With r2SCAN+rVV10 with HSE06 band edges, we obtain for Al at an interstitial site (Al_i) in 3R-molybdenum(IV) sulfide (R3m, #160) (remark: a lower state may be missing) an E_ZPL (electron capture, initial charge +2) of 0.91 eV, a lattice relaxation energy for electron capture by the +2 charge state of 0.03 eV and a PL band width W(300 K) for electron capture by the +2 state of 0.10 eV. With B2GP-PLYP-D3(BJ)//ωB97X-D3(BJ), we obtain for the gas-phase ion-pair formation e⁻ + Ti(NEtMe)3 → Ti(NEtMe)2⁺ (rearranged) + NEtMe⁻ + e⁻ (remark: not checked against measurements) a thermochemical threshold Eth(0 K) of 8.20 eV. With optB88-vdW//r2SCAN+rVV10, we obtain for bis(ethylcyclopentadienyl)ruthenium adsorbed on a full inhibitor layer of acetic acid (bound by AcOH → C2H3O2* + ½ H2; 6.8 per nm²) on clean cobalt (0001) surface (1.47 nm² cell) (remark: not checked against measurements) an E_ads of the molecule (negative = bound) of -0.79 eV. Calculations on Ni2Si (Pnma) (0.2 at.% excess Ni) with RPBE + dilute-defect thermodynamics (remark: the same calculation in r2SCAN missed its lab check on diffusion in compounds; a lower path may exist) yield an Ea,eff for V_Si-mediated diffusion along [001] at 300 °C (formation + migration) of 2.50 eV, an Ea = E_f + Em for diffusion along [001] mediated by Ni antisite-vacancy pairs at 300 °C, effective value of 2.46 eV and an effective diffusion activation energy parallel to c at 300 °C, divacancy mechanism, including formation and migration terms of 2.23 eV. Calculations on a Zn atom (bonded to 4 O; 3.91 Å from the defect) at interstitial H (charge -1; as a hydroxyl; nearest metals Ga at 2.4 Å, Zn at 2.5 Å, Zn at 2.5 Å, In at 2.5 Å and Zn at 2.6 Å) in a-InGaZnO (In:Ga:Zn = 2:1:3) with LAK on r2SCAN geometries (remark: such values missed their lab check; a learned potential made the glass; it may ionize in a larger cell; metals trap two of the electrons, and in HSE06 such forms are almost never as stable as charge +1; includes a lasting rearrangement of the glass) yield a zinc-67 quadrupolar coupling C_Q of 17.6 MHz. Calculations on Ti(CH3)2Cp adsorbed on Si-terminated C49-TiSi2(021) (axes a < c < b) with rev-vdW-DF2 (remark: this method missed its lab check) yield a formation energy referenced to solid Ti and gas-phase CH4 and H2 of 4.91 eV. Calculations on a short-circuited Al(111)/wurtzite Al0.67Sc0.33N(0001)/Al(111) capacitor (8 cation planes thick, ordered alloy with zigzag chains of the rarer cation, fcc Al strained to fit the film, abrupt single-domain model, with 1/3 O added for each outermost cation at its top interface, polarized away from the top interface, at the interface that the polarization points away from) with r2SCAN+rVV10 (remark: not checked against measurements; an electrode reconstructed) yield an interfacial Sc–Al contact density (Sc in the film, Al in the electrode) of 7.2 per nm², a shortest Sc(film)–Al(electrode) distance of 3.28 Å and an average length of interfacial contacts between Sc atoms of the film and Al atoms of the electrode of 3.33 Å. Calculations on atomic I adsorbed on Si-terminated MnP-type RhSi(011) (axes b < a < c) with r2SCAN+rVV10//rev-vdW-DF2 (remark: the same calculation in rev-vdW-DF2 missed its lab check on binding energies) yield a G_ads (harmonic), 10 Pa, 200 °C of -1.61 eV, a G_ads (harmonic), 10 Pa, 300 °C of -1.40 eV and a G_ads (harmonic), 10 Pa, 400 °C of -1.20 eV. With HSE06 on r2SCAN geometries, we obtain for an O atom (bonded to 3 Ga; 2.94 Å from the defect) at an O vacancy (charge 0; the missing O was bonded to 2 Ga and 1 Zn; nearest metals Ga at 1.4 Å, Zn at 1.8 Å, Ga at 2.1 Å, Ga at 3.3 Å and Zn at 3.3 Å) in amorphous Ga-Zn mixed oxide with a molar Ga-to-Zn ratio of 1:1 (remark: such values missed their lab check; a learned potential made the glass) a ¹⁷O quadrupolar coupling constant C_Q of 6.07 MHz. With PBEsol ΔSCF on HSE06 geometries, we obtain for an Al atom (bonded to 3 O at 1.81 to 1.84 Å and 1 Hf at 2.90 Å; 1.6 Å from the defect's centre; 1.2 Å into the amorphous Al2O3 from the interface) at an O vacancy (charge 0; 0.5 Å into the amorphous Al2O3 from the interface) in a stack of amorphous HfO2 film on amorphous Al2O3 (remark: atoms' shifts narrowly missed their lab check; one small model of the interface; the frozen core made Al's shifts 12% off in test molecules) a ΔEB(Al 2p) relative to the same atom in the defect-free system of -1.12 eV, an initial-state contribution to the Al 2p core-level shift relative to the same atom without the defect of -0.58 eV and a final-state (screening) contribution to the Al 2p binding energy shift relative to the same atom in the defect-free structure of -0.54 eV. With r2SCAN+rVV10 on rev-vdW-DF2 geometries, we obtain for an ordered monolayer of the thiol C4H10S (R-SH → RS* + ½ H2, R = butyl) on bare W(110) substrate (3.54 molecules per nm², 1 per cell) (remark: not checked against measurements) a ΔE_rxn per molecule (vs uncoated surface + gas, negative if favourable) of -2.87 eV and a work function of the unfunctionalized surface of 5.01 eV. With PBE0-D3(BJ)/SMD//B3LYP-D4, we obtain for the aqueous reaction with reactants NH3 and SiH2(SiH3)2 and products SiH2(NH2)(SiH3) and SiH4 (undissociated molecules at 1 mol/L in pure water, no explicit solvent) (remark: checked against only a few measurements) a free energy of reaction ΔGr (T = 25 °C) of -15.9 kJ/mol. Calculations on interstitial Ag in B-Ta2O5 (C2/c) with G₀W₀@r2SCAN + r2SCAN relaxation energies (remark: a lower state may be missing; less sure for a partly filled d or f shell; an unsure finite-size correction; the carriers may be the host's own; a charge may not be stable; the host's gap is unsure; not converged with the cell's size; not checked against measurements) yield a (5+/4+) CTL above the VBM of 0.21 eV. With RPBE//rev-vdW-DF2, we obtain for the reaction Mo(N(CH3)2)(NH3)* → Mo(HN(CH3)2)(NH2)* on Mo/N-terminated β-Mo2N(001) an energy barrier for the surface reaction from the adsorbed initial state of 1.15 eV. Calculations on the reaction GeH4(g) → GeH3* + H* (dissociative adsorption) at the two atoms of one dimer (bare Si and bare Si) on clean silicon (001) 2×1 surface under an equibiaxial in-plane strain of −1.5% (2.29 nm² cell) with transition-state theory on r2SCAN+rVV10 (remark: this method missed its lab check on barriers) yield a log10 of the rate coefficient in s⁻¹ for crossing the barrier out of the adsorbed state at 800 °C of 10.5 and a log10 of the rate coefficient in s⁻¹ for crossing the barrier out of the adsorbed state at 1000 °C of 10.7. With scalar-relativistic ωB97M-V, we obtain for a neutral Al atom interacting with a neutral La atom in vacuum (lowest electronic state found, spin-unrestricted) (remark: unlike r2SCAN's) a net unpaired electron count at an internuclear distance of 0.25 Å of 4 and a net unpaired electron count at an internuclear distance of 2.4 Å of 0.00. Calculations on the reaction SiH2Cl2(g) → SiH2Cl* + Cl* (dissociative adsorption) at the two atoms of one dimer (bare Si and bare Si) on H-passivated Si0.5Ge0.5(001)-2×1, except at the reaction site (2.46 nm² cell) with transition-state theory on HSE06-D3(BJ)//r2SCAN+rVV10 (remark: r2SCAN+rVV10 missed its lab check on barriers; one random arrangement of the alloy) yield a log10 of the rate in s⁻¹ per unoccupied site for gas-phase reactant at 1 Torr crossing the barrier at 400 °C of 4.0, a log10 of the rate in s⁻¹ per unoccupied site for gas-phase reactant at 1 Torr crossing the barrier at 600 °C of 3.5, a log10 of the rate in s⁻¹ per unoccupied site for gas-phase reactant at 1 Torr crossing the barrier at 800 °C of 3.1, a log10 of the rate in s⁻¹ per unoccupied site for gas-phase reactant at 1 Torr crossing the barrier at 1000 °C of 3.0, a log10 of the rate coefficient in s⁻¹ for crossing the barrier out of the adsorbed state at 400 °C of 10.9 and a log10 of the rate coefficient in s⁻¹ for crossing the barrier out of the adsorbed state at 600 °C of 11.1. With HSE06 + a hydrogenic model with r2SCAN's band mass, we obtain for Ta replacing Ti (TaTi) in anatase titania (I41/amd, #141) (remark: spin-orbit coupling matters here, and is left out; less sure for a partly filled d or f shell; the host's gap is unsure; this method missed its lab check) a (+/0) CTL above the VBM of 3.68 eV and a (+/0) CTL below the CBM of 0.00 eV. Calculations on an unsupported 12-cation-layer slab model of the (10-10) surface of α-Al2O3 (corundum, R-3c) (indexed on a 4.8 × 4.8 × 13.0 Å cell, with 2 × (O replaced by 2 F) on each face per 62 Å² cell) with r2SCAN+rVV10 (remark: not checked against measurements) yield a Δd_1,2/d_bulk (cation layers counted from the higher-vacuum-level face) of 9.0 %, a Δd_2,3/d_bulk (cation layers counted from the higher-vacuum-level face) of 0.4 %, a Δd_3,4/d_bulk (cation layers counted from the higher-vacuum-level face) of -1.2 %, a Δd_4,5/d_bulk (cation layers counted from the higher-vacuum-level face) of 0.7 %, a Δd_5,6/d_bulk (cation layers counted from the higher-vacuum-level face) of -0.4 % and a Δd_6,7/d_bulk (cation layers counted from the higher-vacuum-level face) of 0.4 %. With r2SCAN+rVV10, we obtain for HfO2 in the monoclinic P21/c structure with 4.69% O-site vacancies, uncompensated (stress-free, Hf32O61 cell) a unit-cell angle β of 99.1 degrees and a cell volume divided by the number of cation sites of 34.02 Å³. With DFT (r2SCAN), we obtain for an O atom (bonded to 4 Zn; 2.93 Å from the defect) at an O vacancy (charge 0; the missing O was bonded to 3 In and 2 Zn; nearest metals In at 1.5 Å, Zn at 2.2 Å, Zn at 2.3 Å, In at 2.6 Å and In at 2.6 Å) in amorphous In-Zn oxide (In:Zn = 1:5) (remark: not checked against measurements; a learned potential made the glass; with the core hole its sign may differ) an initial-state O 1s core-level binding energy shift relative to the O average in the defect-free film of -0.39 eV and an initial-state O 1s core-level binding energy shift relative to the same atom in the defect-free structure of 0.12 eV. Calculations on the reaction O-H* + Hf(MeCp)2Me(OMe) → O-Hf(MeCp)2(OMe)* + CH4 (first ligand exchange) on hydroxylated m-HfO2(-111), OH_t = 2.3 nm⁻² and OH_br = 2.3 nm⁻² (t = terminal, br = bridging) (1.31 nm² cell) with transition-state theory on ωB97M-V//r2SCAN+rVV10 (remark: r2SCAN+rVV10 missed its lab check on barriers; a higher saddle may lie on the way; other bonds change too) yield a log10 of the rate coefficient in s⁻¹ for crossing the barrier out of the adsorbed state at 100 °C of 5.1, a log10 of the rate coefficient in s⁻¹ for crossing the barrier out of the adsorbed state at 200 °C of 6.9, a log10 of the rate coefficient in s⁻¹ for crossing the barrier out of the adsorbed state at 300 °C of 8.0 and a log10 of the rate coefficient in s⁻¹ for crossing the barrier out of the adsorbed state at 400 °C of 8.8. With B3LYP-D4/C-PCM, we obtain for the first activated complex in the rupture of the Ge-Si bond of the SiGe model cluster Ge(OH)2F-SiH3 by the F⁻ anion in aqueous medium (3 further explicit waters, etchant at 1 mol/L, associative path; at this point: Ge-F forms) a Ge–Si distance to the leaving group of 2.380 Å, an imaginary frequency magnitude of 51 1/cm, a forming Ge–F bond distance of 2.391 Å and an angle θ between the incipient bond and the bond to the leaving group (LG) of 75 degrees. With rev-vdW-DF2, we obtain for RuO3(ads) on Ru(0001) a nearest-neighbor distance from adsorbate Ru to surface Ru of 2.58 Å, a closest O(ads)–Ru(surf) contact of 2.01 Å and a d_Ru–O of the adsorbed species of 1.81 Å.